{"compound": "α-AlF3", "space_group": "R-3c", "system": "Li on Al's site", "method": "DD-RSH-CAM", "remark": "this charge state isn't settled", "r_min(Li–F), charge state q = +2 [Å]": 1.79, "lithium displacement from the lattice site in the +2 charge state [Å]": 0.04, "r_min(Li–F), charge state q = +1 [Å]": 1.67, "lithium displacement from the lattice site in the +1 charge state [Å]": 0.34, "r_min(Li–F), charge state q = 0 [Å]": 1.69, "lithium displacement from the lattice site in the 0 charge state [Å]": 0.51}